Relaxed structures from a DFT study of N on O's site near the interface of SiO2 on the polar faces of 4H-SiC

They can include metastable forms and reference structures, such as a clean host or a free molecule. Learned potentials proposed many of the starting structures, and made any amorphous part.

A periodic cell (C182H16NO125Si240, charge -1), relaxed in HSE06:
564
Lattice="10.6704 11.089 0 -11.524 11.089 0 -0.8096 0.6209 25.9901" pbc="T T T"
C 4.057 4.634 0.515
C 3.632 15.723 0.513
C 3.166 7.625 0.639
C 2.739 18.713 0.638
C 0.968 5.301 0.734
C -4.943 6.863 0.714
C 6.153 6.863 0.713
C -2.824 9.03 0.716
C 8.27 9.032 0.711
C -3.561 12.136 0.743
C 7.536 12.136 0.743
C -6.591 12.723 0.658
C 4.508 12.722 0.659
C 0.542 16.389 0.734
C 1.885 2.381 0.773
C -1.084 3.052 0.803
C -1.914 6.067 0.817
C 0.182 8.29 0.817
C -5.794 9.817 0.792
C 5.304 9.817 0.792
C -8.781 10.56 0.772
C 2.317 10.561 0.774
C -0.673 11.202 0.783
C 10.422 11.202 0.779
C 1.46 13.47 0.774
C -1.51 14.142 0.805
C -4.493 14.979 0.789
C 6.605 14.979 0.79
C -2.341 17.157 0.814
C -0.246 19.379 0.815
Si 2.75 5.852 1.182
Si -7.898 13.987 1.244
Si 3.2 13.987 1.244
Si 2.324 16.94 1.181
Si -6.224 8.086 1.341
Si 4.874 8.086 1.343
Si -4.065 10.327 1.281
Si 7.032 10.327 1.283
Si -5.79 16.218 1.303
Si 5.308 16.219 1.303
Si 0.606 3.579 1.398
Si -2.361 4.32 1.402
Si -0.228 6.585 1.447
Si -3.245 7.322 1.359
Si 1.894 8.819 1.356
Si -1.117 9.499 1.39
Si -7.064 11.044 1.371
Si 4.034 11.044 1.373
Si -10.066 11.751 1.393
Si 1.032 11.751 1.395
Si -4.929 13.265 1.361
Si 6.169 13.265 1.363
Si 0.18 14.669 1.398
Si -2.788 15.409 1.4
Si -0.654 17.673 1.446
Si -3.673 18.411 1.357
Si 1.466 19.907 1.354
Si -1.545 20.589 1.387
Si -1.892 12.454 1.511
Si 9.205 12.454 1.51
C 2.749 5.843 3.131
C 2.323 16.931 3.13
C -3.223 7.318 3.239
C -6.222 8.072 3.222
C 4.876 8.072 3.223
C 1.904 8.805 3.24
C -4.064 10.313 3.196
C 7.033 10.312 3.198
C -7.064 11.036 3.247
C 4.034 11.036 3.249
C -4.931 13.24 3.243
C 6.166 13.24 3.245
C -7.905 13.987 3.168
C 3.193 13.986 3.169
C -5.798 16.2 3.201
C 5.299 16.2 3.201
C -3.65 18.408 3.238
C 1.477 19.893 3.238
C 0.618 3.608 3.271
C -2.363 4.356 3.271
C -0.222 6.571 3.297
C -1.098 9.52 3.267
C -10.057 11.756 3.268
C 1.042 11.757 3.27
C -1.922 12.477 3.342
C 9.174 12.476 3.341
C 0.192 14.697 3.272
C -2.79 15.446 3.27
C -0.649 17.66 3.296
C -1.527 20.609 3.266
Si 2.34 4.125 3.827
Si 4.446 6.341 3.828
Si -4.507 8.572 3.839
Si 6.59 8.571 3.84
Si -6.216 14.476 3.848
Si 4.881 14.476 3.849
Si 1.914 15.214 3.828
Si 4.02 17.43 3.828
Si 0.209 1.895 3.928
Si -0.653 4.843 3.898
Si -3.662 5.594 3.859
Si 1.496 7.071 3.857
Si -1.517 7.803 3.894
Si -7.492 9.307 3.869
Si 3.605 9.307 3.872
Si 0.618 10.026 3.887
Si -2.373 10.75 3.905
Si 8.724 10.75 3.905
Si -5.354 11.517 3.866
Si 5.743 11.517 3.868
Si -8.34 12.268 3.862
Si 2.757 12.268 3.864
Si -0.217 12.984 3.929
Si -3.227 13.722 3.895
Si 7.87 13.722 3.897
Si -1.08 15.932 3.898
Si -4.088 16.683 3.859
Si 1.069 18.16 3.856
Si -1.944 18.892 3.893
Si 0.19 21.114 3.885
C 2.342 4.125 5.734
C -3.657 5.594 5.746
C 4.452 6.343 5.728
C 1.493 7.073 5.749
C -4.509 8.565 5.734
C 6.588 8.565 5.737
C -6.213 14.469 5.743
C 4.885 14.469 5.746
C 1.917 15.213 5.735
C -4.084 16.684 5.746
C 4.025 17.431 5.728
C 1.066 18.16 5.747
C 0.199 1.897 5.797
C -0.656 4.848 5.773
C -1.514 7.806 5.772
C -7.492 9.303 5.759
C 3.607 9.304 5.762
C 0.621 10.029 5.777
C -2.374 10.753 5.78
C 8.722 10.753 5.782
C -5.356 11.505 5.752
C 5.742 11.505 5.757
C -8.342 12.262 5.759
C 2.757 12.261 5.762
C -0.226 12.985 5.798
C -3.228 13.72 5.771
C 7.868 13.72 5.773
C -1.082 15.937 5.772
C -1.941 18.895 5.772
C 0.193 21.117 5.775
Si 0.64 3.628 6.383
Si -2.371 4.36 6.375
Si 2.762 5.843 6.385
Si -0.216 6.578 6.373
Si -3.235 7.326 6.362
Si -6.214 8.066 6.37
Si 4.884 8.066 6.373
Si 1.907 8.797 6.392
Si -1.087 9.531 6.4
Si -4.083 10.277 6.396
Si 7.014 10.276 6.399
Si -7.061 11.025 6.39
Si 4.036 11.025 6.394
Si -10.043 11.757 6.404
Si 1.055 11.757 6.407
Si -1.946 12.483 6.387
Si 9.151 12.483 6.388
Si -4.94 13.225 6.378
Si 6.157 13.225 6.38
Si -7.912 13.981 6.388
Si 3.185 13.981 6.39
Si 0.213 14.717 6.383
Si -2.797 15.449 6.374
Si -5.796 16.199 6.361
Si 5.301 16.2 6.362
Si 2.335 16.932 6.385
Si -0.643 17.666 6.372
Si -3.661 18.415 6.364
Si 1.48 19.885 6.389
Si -1.514 20.619 6.401
C -2.366 4.356 8.248
C -0.211 6.581 8.244
C -3.236 7.331 8.232
C -2.792 15.446 8.246
C -5.799 16.201 8.239
C 5.299 16.201 8.241
C -0.639 17.67 8.244
C -3.663 18.421 8.236
C 0.645 3.628 8.256
C 2.759 5.841 8.278
C -6.211 8.063 8.259
C 4.886 8.064 8.264
C -9.191 8.795 8.273
C 1.908 8.797 8.278
C -1.084 9.535 8.277
C -4.083 10.279 8.279
C 7.013 10.279 8.286
C -7.064 11.02 8.279
C 4.035 11.021 8.287
C -10.047 11.76 8.287
C 1.053 11.759 8.292
C -1.947 12.48 8.253
C 9.149 12.479 8.256
C -4.944 13.215 8.253
C 6.153 13.215 8.259
C -7.911 13.975 8.28
C 3.187 13.974 8.285
C 0.219 14.717 8.257
C 2.332 16.93 8.278
C -1.513 20.623 8.281
Si -1.056 3.105 8.848
Si -1.934 6.115 8.823
Si -1.484 14.193 8.849
Si -4.533 14.946 8.832
Si 6.564 14.947 8.835
Si -2.361 17.203 8.824
Si 1.054 5.345 8.912
Si -4.933 6.832 8.887
Si -7.908 7.566 8.916
Si 3.189 7.564 8.917
Si 0.199 8.3 8.9
Si -2.8 9.045 8.898
Si -5.789 9.783 8.918
Si 5.308 9.783 8.923
Si -8.768 10.521 8.91
Si 2.332 10.522 8.917
Si -11.761 11.266 8.908
Si -0.665 11.266 8.908
Si -3.65 12.006 8.914
Si 7.447 12.006 8.916
Si -6.641 12.74 8.938
Si 4.455 12.741 8.942
Si -9.613 13.489 8.925
Si 1.483 13.49 8.926
Si -7.49 15.695 8.918
Si 3.607 15.697 8.918
Si 0.626 16.435 8.912
Si -5.36 17.919 8.889
Si -0.228 19.389 8.901
Si -3.228 20.134 8.904
C -1.043 3.091 10.705
C -1.933 6.118 10.666
C -1.47 14.18 10.704
C -4.541 14.936 10.675
C 6.556 14.936 10.681
C -2.361 17.209 10.668
C 1.053 5.34 10.816
C -4.931 6.83 10.779
C -7.904 7.567 10.816
C 3.194 7.565 10.819
C 0.196 8.292 10.785
C -2.798 9.041 10.78
C -5.788 9.782 10.81
C 5.308 9.782 10.824
C -8.776 10.521 10.786
C 2.328 10.523 10.801
C -11.767 11.273 10.794
C -0.668 11.273 10.793
C -3.645 12.01 10.812
C 7.45 12.011 10.822
C -9.615 13.497 10.825
C 1.481 13.498 10.828
C -7.485 15.695 10.819
C 3.612 15.697 10.82
C 0.625 16.43 10.817
C -5.359 17.917 10.781
C -0.234 19.382 10.786
C -3.23 20.133 10.794
C -6.645 12.738 10.853
C 4.452 12.739 10.866
Si -2.364 4.353 11.088
Si -2.794 15.44 11.089
Si -5.325 5.095 11.385
Si -0.257 6.559 11.394
Si -3.214 7.3 11.384
Si -9.2 8.801 11.416
Si 1.897 8.796 11.417
Si -1.085 9.54 11.391
Si -4.075 10.276 11.432
Si 7.019 10.279 11.438
Si -10.05 11.761 11.406
Si 1.043 11.763 11.406
Si -4.92 13.249 11.45
Si 6.178 13.253 11.448
Si -5.751 16.176 11.388
Si -0.685 17.649 11.397
Si -3.642 18.385 11.386
Si -1.51 20.63 11.392
Si -1.51 1.424 11.451
Si 0.606 3.618 11.456
Si 2.767 5.839 11.454
Si -6.195 8.065 11.463
Si 4.901 8.057 11.464
Si -7.08 10.996 11.47
Si 4.021 10.997 11.48
Si -1.942 12.511 11.452
Si -7.919 13.984 11.501
Si 3.173 13.991 11.5
Si 0.175 14.71 11.457
Si 2.338 16.934 11.452
C -2.357 4.335 12.809
C -2.784 15.424 12.809
C -5.279 5.082 13.262
C -0.284 6.528 13.291
C -3.195 7.267 13.274
C -9.219 8.795 13.286
C 1.879 8.793 13.289
C -1.079 9.554 13.254
C -4.068 10.269 13.292
C 7.018 10.279 13.324
C -10.049 11.765 13.259
C 1.048 11.765 13.26
C -5.708 16.164 13.264
C -0.712 17.617 13.295
C -3.624 18.355 13.278
C -1.509 20.644 13.258
C -1.517 1.451 13.422
C 0.565 3.622 13.405
C 2.786 5.854 13.355
C -6.176 8.058 13.398
C 4.918 8.051 13.404
C -7.092 10.973 13.353
C 4.018 10.979 13.402
C -1.944 12.537 13.42
C -4.901 13.264 13.352
C 6.193 13.267 13.376
C 0.136 14.713 13.408
C 2.358 16.948 13.352
C -7.939 14.005 13.457
C 3.154 14.012 13.46
Si -0.902 4.79 13.837
Si -3.457 5.44 13.782
Si -1.502 7.813 13.84
Si -1.336 15.876 13.841
Si -3.889 16.517 13.785
Si -1.928 18.9 13.839
Si -2.741 2.88 13.867
Si -6.54 6.306 13.915
Si 4.559 6.289 13.923
Si 1.421 7.066 13.889
Si -10.477 10.046 13.877
Si 0.613 10.043 13.877
Si -2.384 10.768 13.92
Si 8.729 10.773 13.922
Si -3.184 13.959 13.862
Si 0.996 18.165 13.892
Si 0.225 1.867 13.986
Si 2.252 4.188 14.039
Si -4.431 8.542 13.953
Si 6.664 8.523 13.955
Si -7.532 9.236 14.029
Si 3.554 9.211 14.03
Si -5.365 11.499 14.015
Si 5.741 11.52 13.962
Si -8.346 12.223 13.959
Si 2.73 12.237 13.958
Si -0.211 12.958 13.986
Si -6.165 14.482 13.958
Si 4.922 14.506 13.954
Si 1.817 15.29 14.04
C -2.377 4.405 15.123
C -2.811 15.489 15.124
H 1.262 7.139 15.336
H 0.837 18.224 15.34
O -6.303 6.158 15.542
O -1.548 7.937 15.469
O -10.44 10.213 15.521
O 0.675 10.211 15.52
O -2.336 10.496 15.545
O -1.987 19.031 15.469
O 0.408 1.652 15.647
O 4.796 6.16 15.552
O -4.089 8.534 15.578
O 6.991 8.562 15.585
O -7.802 8.922 15.631
O 3.323 8.936 15.648
O 8.732 10.511 15.552
N -5.517 11.422 15.605
O 5.636 11.543 15.579
O -8.593 12.123 15.582
O 2.518 12.121 15.587
O -0.009 12.741 15.645
O -6.009 14.725 15.582
O 5.09 14.717 15.583
O 1.989 4.485 15.654
O 1.565 15.591 15.655
Si -2.61 8.997 16.116
Si -3.036 20.091 16.118
H -2.393 4.447 16.209
Si -10.004 11.632 16.211
Si 1.093 11.633 16.21
H -2.833 15.526 16.209
Si -6.339 15.993 16.518
Si 4.758 16.003 16.509
H -0.707 1.772 17.081
Si 2.398 5.131 17.091
O 2.437 6.748 17.086
Si 3.068 8.244 17.107
Si -8.003 8.273 17.11
Si -5.333 11.834 17.142
Si 5.782 11.849 17.143
H -1.201 12.811 17.076
Si 1.98 16.243 17.09
O 2.047 17.854 17.101
O 7.01 12.874 17.334
O -4.145 12.939 17.392
O -7.649 15.659 17.402
O 3.452 15.653 17.392
O -4.832 5.276 17.648
O -2.355 8.933 17.686
O 4.447 12.56 17.739
O -5.262 16.35 17.662
O -2.775 20.037 17.685
O 4.522 8.196 17.797
O -6.544 8.256 17.783
O -9.894 11.495 17.813
O 1.216 11.492 17.811
O -6.667 12.543 17.82
O -1.09 1.562 17.942
O 6.052 10.416 17.86
O -4.98 10.482 18.041
O -1.553 12.624 17.953
O -9.015 9.108 18.065
O 2.07 9.095 18.058
O 1.506 4.591 18.328
O 1.086 15.7 18.325
Si -2.954 13.265 18.399
Si 8.173 13.256 18.388
O -2.394 3.787 18.524
O -2.78 14.889 18.528
Si 5.568 9.078 18.636
O -2.171 6.487 18.721
Si -5.519 9.117 18.683
O -2.572 17.585 18.732
Si -2.73 7.997 18.939
Si -9.617 10.332 18.935
Si 1.471 10.322 18.928
Si -3.14 19.089 18.936
O -4.75 19.173 19.036
O -4.334 8.079 19.079
Si 4.109 13.316 19.135
Si -5.239 5.047 19.239
Si -6.981 13.303 19.192
O -8.549 13.697 19.322
O 2.548 13.702 19.275
Si -5.659 16.128 19.258
O 5.035 14.584 19.413
Si -2.425 5.084 19.495
O -6.08 14.595 19.477
Si -2.833 16.174 19.5
Si 1.451 14.817 19.645
Si 1.877 3.72 19.658
H -6.291 5.947 19.701
O 0.069 10.027 19.662
H -6.692 17.055 19.713
O -0.358 21.113 19.657
O -3.35 12.598 19.821
O 7.75 12.553 19.784
O -6.285 9.522 20.041
O 4.863 9.566 19.991
O -3.903 5.231 20.136
O 2.51 10.663 20.148
O -4.311 16.331 20.135
O 0.51 3.034 20.194
O -8.6 10.677 20.169
O 0.093 14.124 20.186
O -2.05 8.603 20.261
O 4.524 12.263 20.279
O -2.492 19.712 20.264
O -6.587 12.269 20.368
O -1.34 4.868 20.665
Si -7.052 10.767 20.698
Si 4.054 10.775 20.662
O -1.755 15.957 20.682
Si -1.012 9.699 20.815
Si -1.432 20.791 20.814
O 2.42 4.677 20.881
O 2.012 15.756 20.874
Si -0.529 3.617 21.298
O -1.849 10.986 21.32
O 9.257 10.993 21.322
Si -2.844 12.268 21.3
Si 8.249 12.262 21.283
Si -0.943 14.7 21.302
O -1.565 2.474 21.745
O 1.05 6.713 21.773
O -1.96 13.552 21.77
O 0.633 17.793 21.766
O -0.246 9.024 22.076
O -0.672 20.103 22.072
Si 1.645 5.259 22.181
O 4.514 10.694 22.215
O -4.162 12.028 22.237
O 6.923 12.029 22.207
Si 1.236 16.341 22.175
O -6.581 10.67 22.254
O 0.4 4.236 22.496
O -0.002 15.314 22.494
Si 0.189 7.648 22.77
Si -0.231 18.727 22.763
Si -5.472 11.531 23.075
Si 5.623 11.533 23.062
O -1.127 6.8 23.23
O -1.548 17.881 23.225
O 2.526 5.507 23.519
O 2.117 16.593 23.51
O 4.799 12.661 23.845
O -6.294 12.667 23.853
O -2.266 4.464 24.13
O 1.139 7.932 24.057
O -2.69 15.552 24.131
O 0.717 19.011 24.052
O -7.419 14.791 24.242
O 3.692 14.791 24.244
O -1.339 2.035 24.342
O -6.017 5.996 24.33
O -7.167 8.182 24.29
O 3.93 8.186 24.288
O -4.424 8.254 24.305
O -4.932 10.662 24.318
O 6.162 10.652 24.293
O -6.454 17.084 24.328
O -4.853 19.338 24.305
O -8.72 10.116 24.354
O 2.384 10.121 24.356
O -2.385 10.38 24.364
O 0 11.25 24.357
O -11.1 11.25 24.355
O -8.897 12.67 24.385
O 2.202 12.674 24.386
O -1.758 13.125 24.351
O -2.817 21.471 24.36
Si -1.506 5.88 24.494
Si -1.929 16.967 24.492
Si -7.852 16.266 24.618
Si 3.255 16.266 24.617
Si -5.781 7.518 24.838
Si 5.312 7.516 24.838
Si -8.661 8.562 24.78
Si 2.436 8.567 24.781
Si 7.31 9.678 24.848
Si -7.445 13.295 24.763
Si 3.655 13.294 24.765
Si -3.785 9.68 24.853
Si -9.599 11.323 24.921
Si 1.5 11.326 24.923
Si -1.464 11.63 24.912
Si 9.63 11.631 24.909
Si -2.299 3.124 25.071
Si -2.724 14.213 25.073
O -0.1 5.668 25.314
O -0.524 16.755 25.314
O -2.544 6.764 25.376
O -4.073 13.236 25.36
O 7.021 13.234 25.359
O -2.966 17.855 25.373
H 0.994 3.01 25.669
H -0.647 8.866 25.713
H -6.632 10.449 25.689
H 4.465 10.45 25.69
H 0.567 14.099 25.67
H -5.273 15.588 25.685
H 5.826 15.587 25.687
H -1.075 19.954 25.711
